Calculated properties

crystal & space group & system & functional & remark & magnetization M [μB/atom] & experimental value \\
\hline
Mn$_2$NiZn & P4/mmm & +2% uniaxial deformation along [100] & GGA-PBE & - & 1.90 & - \\
V$_3$MoO$_6$ & R3 & +1.6% (0001) biaxial strain & GGA-PBEsol & - & 0.31 & - \\
Co2FeIn & P4/mmm & - & r²SCAN & - & 1.40 & - \\
manganese monosilicide (MnSi) & F-43m & - & optB88-vdW & - & 1.17 & MnSi (phase not stated): saturation moment per atom = 0.2 μB (spontaneous moment) \\
Zn2VGe2 & Imm2 & - & GGA-PBEsol & doubtful: the run may have ended in a false, metastable or unconverged electronic or spin state & 0.20 & - \\
Hf$_2$TiWO$_8$ & Pmmm & +2.4% uniaxial deformation along [100] & GGA-PBEsol & doubtful & 0.09 & - \\
HfNiGe & Pnma & - & GGA-PBE & - & 0.00 & - \\
SRO (SrRuO$_3$) & Imma & biaxially strained by +1.5% in the (001) plane, cell otherwise fixed & GGA-PBE & - & 0.39 & unstrained SrRuO3 (orthorhombic): saturation moment per atom = 0.28 μB (low temperature) \\